A neutral carbon-site vacancy (V(C)) (site 3 of 4) in ordered Ta0.5Nb0.5C [P2/m] (supercell of 24 atoms) was studied in DFT-r2SCAN, where its electronic density of states near the Fermi level (within about 0.4 eV) equals 0.335 states/eV per atom.